Computed values

* gaseous AsOI2⁺, singlet, rearranged, cation of: diiodooxoarsenic: ωB97X-D3(BJ) As–O interatomic distance 1.573 Å, shortest d(As–I) 2.953 Å
* gaseous AsOF3⁻, doublet, anion of: trifluorooxoarsenic: ωB97X-D3(BJ) As–O interatomic distance 1.629 Å, distance from the As centre to the nearest ligand F atom 1.758 Å, longest center-to-ligand As–F distance 1.858 Å, smallest angle subtended at arsenic by two bonded fluorine atoms 89 deg, ∠(F–As–F)_max 145 deg, minimum F-As-O angle 107 deg
* gaseous AsOCl2⁺, singlet, cation of: dichlorooxoarsenic: ωB97X-D3(BJ) As–O interatomic distance 1.576 Å, central atom–ligand distance d(As–Cl) 2.036 Å, angle Cl-As-Cl 111 deg, angle subtended at As by Cl and O 125 deg
* the first transition state in the aqueous cleavage of the As-O bond of As(OH)2-OAs(OH)2 (a cluster model of the native oxide of a III-V compound of As) by water, 3 further explicit waters, in pure water, associative path; at this point: As-O forms: B3LYP-D4/C-PCM distance between the central As and the leaving O 2.152 Å, imaginary-mode frequency νi (magnitude) 30 cm⁻¹, interatomic distance r(As-O) for the developing bond 3.073 Å, forming bond–leaving group bond angle 175 deg
* gaseous As(OMe)3⁺, doublet, cation of: trimethoxyarsine: ωB97X-D3(BJ) central atom–ligand distance d(As–O) 1.711 Å, angle O-As-O 106 deg
* gaseous AsO2, name: arsenic dioxide: ωB97X-D3(BJ) central atom–ligand distance d(As–O) 1.622 Å, angle O-As-O 126 deg